DFT results

With HISS, we obtain for an As-substituted Si dangling-bond site (two Si and one O back-bonds) near the HfO2/Si(001) interface (0.6 Å inside the Si from interface 2, where its bottom (001) surface meets HfO2) (remark: one site in one model; not checked against measurements) a passivation reaction energy (negative if exothermic) exchanging atoms with grey As and Si (Fermi level at mid-gap of Si) of -0.11 eV.